Computed values

At the RPBE//r2SCAN+rVV10 level, the removal of one surface atom as SiH2(g) on Si0.5Ge0.5(100)(2×1) with one H on each dimer atom and 1.6 HCl per nm² adsorbed onto it (1.23 nm² cell) (remark: not checked against measurements; a rebuilt layer, which a real surface needn't reach; an upper bound; one random arrangement of the alloy) shows an E_rem, lowest value among the sites found, any ligands sourced from the surface of 3.38 eV.

At the r2SCAN+rVV10//rev-vdW-DF2 level, CH2CC* → CHCC* + H* on Co/Si-terminated CoSi(100) (remark: not checked against measurements; the slab's lower magnetic state isn't used) shows a reaction energy with each species adsorbed separately of 0.23 eV.

According to r2SCAN-D4//PBE0-D3(BJ), the gas-phase reaction Co(MeCp)(C2H4)2 + H2 → CoH(C2H4)2 + MeCpH (remark: not checked against measurements; the products need a change of spin; a lower saddle may have been missed; oxidative addition wasn't searched) has a Δ‡H (one step, 298 K, from separated reactants) of 188.8 kJ/mol.

According to r²SCAN, wurtzite GaN with Ca on 4.17% of the cation sites and Zr on 4.17% of the cation sites (stress-free, one quasi-random Ga44Ca2Zr2N48 cell) (remark: not checked against measurements) has a kt² of 2.6 %.

At the r²SCAN level, Co_i migration in hexagonal C1 W1 (No. 187) shows a Bader charge on Co in the most stable configuration of -0.30 e, a local magnetic moment on Co in the most stable configuration of 0.0 Bohr magnetons, a relaxation volume Ω_rel of the lowest-energy state of 12.9 Å^3, a nearest cobalt-carbon separation in the lowest-energy state of 1.83 Å and a nearest cobalt-tungsten separation in the lowest-energy state of 2.32 Å.

According to rev-vdW-DF2, Ru(CH3C(O)CHC(CH2)O)(acac)2 adsorbed on Ru(10-15) (acac: acetylacetonate) has a shortest ruthenium-ruthenium bond from adsorbate to surface of 2.55 Å, a minimum bond length from adsorbed-species carbon to surface ruthenium of 2.18 Å, a minimum bond length from adsorbed-species oxygen to surface ruthenium of 2.00 Å, a d_max(C-C) within the adsorbate of 1.51 Å, a maximum Ru-O bond length within the adsorbate of 2.18 Å and a maximum C-O bond length within the adsorbate of 1.35 Å.

According to B3LYP-D4/C-PCM, the first intermediate in the aqueous cleavage of the Si-O bond of Si(OH)-O at a corner of the prism Si6O9, on the edge between its two triangles, whose other corners bear H (a cluster model of SiO2) by HF2⁻ (3 further explicit waters, etchant at 1 mol/L, associative path; at this point: adduct) has a Si–O_LG distance (LG: leaving group) of 1.677 Å, a new Si–F bond length of 1.718 Å and an angle of the new bond relative to the bond to the leaving group of 90 °.

At the transition-state theory on optB88-vdW//r2SCAN+rVV10 level, H2 adsorbed on β-Si3N4(0001) with 6.0 OH and 6.0 NH per nm², carrying the product of O-H* + MoO2(acac)2 → O-MoO2(acac)* + Hacac (1.50 nm² cell) (remark: not checked against measurements; the slab has a lower form) shows a common logarithm of k_des in s⁻¹ for the molecularly adsorbed species leaving intact at 150 °C of 12.7, a common logarithm of k_des in s⁻¹ for the molecularly adsorbed species leaving intact at 250 °C of 12.6, a common logarithm of k_des in s⁻¹ for the molecularly adsorbed species leaving intact at 350 °C of 12.5 and a common logarithm of k_des in s⁻¹ for the molecularly adsorbed species leaving intact at 450 °C of 12.4.

At the r2SCAN+rVV10 level, a neutral C atom on As's site in clean GaAs(001)-c(4×4)α (1.28 nm² cell) (remark: this method missed its lab check; may include the trapping of the dopant's carrier) shows a segregation energy from the eighth atomic layer to the sixth atomic layer (negative if favourable) of 0.02 eV.

According to HSE06 on r2SCAN geometries, an In atom (bonded to 5 O; 2.57 Å from the defect) at an O vacancy holding two H (charge +2; as one H on metal and a hydroxyl; the missing O was bonded to 3 Zn; nearest metals Zn at 1.8 Å, Zn at 2.2 Å, Zn at 2.5 Å, Zn at 3.2 Å and In at 3.7 Å) in amorphous InGaZnO4 quenched at 270 K/ps (remark: such values missed their lab check, which had only other elements; a learned potential made the glass) has an indium-115 quadrupolar coupling C_Q of -205 MHz.

At the r2SCAN+rVV10 level, the band of the antisymmetric deformation of GeH3 bonded to Si (2 modes per cell) at the reacting site after the step GeH4(g) → GeH3* + H* (at two neighbouring top atoms (bare Si and bare Si)) on H/Si(111) (H-capped everywhere but the reacting site) (1.2 nm² cell) (remark: not checked against measurements; this method's intensities are noisy on Si and Ge, and weak ones by twofold or more; the product may have lower forms) shows an infrared intensity per cell for polarization perpendicular to the surface of 0.0 km/mol.

According to r2SCAN-D4//ωB97X-D3(BJ), the gas-phase dissociation GaH3(SMe2) → GaH2(SMe2) + H (remark: not checked against measurements) has a dissociation energy at 0 K of 3.37 eV.

At the rev-vdW-DF2 level, CoI on Co(0001) shows a net Bader charge of the adsorbate of -0.12 e, a change in work function due to adsorption of one adsorbate per 0.85 nm² of -0.59 eV and a harmonic ν_max of the adsorbate of 225 cm-1.

According to HSE, an O vacancy near an interface of the HfO2/SiO2/Si(001) stack (1.1 Å into the amorphous HfO2 from interface 2, the first interface of SiO2 with HfO2, total charge 0, reaction: the O vacancy + H2 → 2 H on its cations) (remark: one path at one site in one model; the start was held apart, and is no minimum; the H2 is bound to the site; not checked against measurements) has an energy change from the isolated neutral site and gaseous H2 to the initial state of 0.82 eV.

According to HSE06 on r2SCAN geometries, an O vacancy (charge +1; the missing O was bonded to 4 In; nearest metals In at 1.9 Å, In at 2.0 Å, In at 2.5 Å, Zn at 2.9 Å and In at 3.0 Å) in a-InZnO (In:Zn = 1:2) (remark: not checked against measurements; a learned potential made the glass; it may ionize in a larger cell; this form is never the stable one in HSE06) has an overall ESR hyperfine broadening from In, Ga and H nuclei (standard deviation σ) of 300.2 mT, a square root of the second central moment of the full EPR spectrum due to In, Ga and H hyperfine interactions without the nucleus contributing most of 79.1 mT and a normalized participation ratio of the spin density (~160-atom cell) of 0.054.

At the ωB97X-D3(BJ) level, gaseous SiMe(NC4H8)⁺ (doublet, cation of: methyl(pyrrolidino)silicon) shows a Hirshfeld charge on Si of 0.62 e, a Hirshfeld charge on the CH₃ ligand of 0.12 e, a Hirshfeld charge on the pyrrolidino ligand of 0.25 e, an integrated spin density on the Si atom (Hirshfeld partitioning) of 0.77, a Hirshfeld spin population of the methyl group of 0.17 and a Hirshfeld spin population on the pyrrolidino ligand of 0.07.